Calculations on neutral H at an interstitial site (H_{i}) in triclinic strontium calcium copper fluoride (SrCa2CuF8) in #2 (36-atom cell, μi = μi(pure element)) with HSE06 (remark: doubtful: it includes the strain energy of another functional's geometry) yield a formation energy E_f of 0.92 eV.

With PET-MAD-S 1.6 (machine-learned potential), we obtain for Ga substituting for Al in cubic Laves phase LaAl2 in Fd-3m (1 in 16) a substitution energy E_sub of -0.18 eV.

With r²SCAN, we obtain for Sb replacing Al (SbAl) in trigonal silver aluminum sulfide (AgAlS2) in #156 (1-in-9 replacement) an a of 3.573 angstrom, a cell parameter along the c axis of 6.836 angstrom, an average of the 6 shortest interatomic distances from the doping site of 2.677 angstrom and a relative variation of the volume per atom of 2.963 %.

Calculations on a neutral P-on-Zr antisite (site 3 of 3) in Zr5P2Se4 in C2/m (33-atom cell, from the pure elements) with r2SCAN+D3(BJ) yield a formation energy E_f of 4.19 eV.

With HSE06, we obtain for neutral interstitial S (S_{i}) in orthorhombic calcium gallium aluminum sulfide (CaGaAlS4) in #63 (56-atom cell, μi = μi(pure element)) (remark: doubtful: it includes the strain energy of another functional's geometry) a formation energy E_f of 1.38 eV.

Calculations on the (0 0 1) surface of tetragonal chromium bromide (CrBr2) in #136 (t_film = 3.7 Å) with HISS yield a theoretical band-gap energy of 3.72 eV.

Calculations on Ta2PtAl3 in P63/mmc with PET-OMat-S (machine-learned potential) yield a mean atomic volume of 15.6 Å^3/atom.

Calculations on neutral Pd on the Ge site (PdGe) (next to 3 Nb and 6 Pd) in hexagonal niobium palladium germanide (NbPdGe) in #189 (27-atom cell, μi = μi(pure element)) with SevenNet-l3i5 (machine-learned potential) yield a formation energy E_f of 1.05 eV.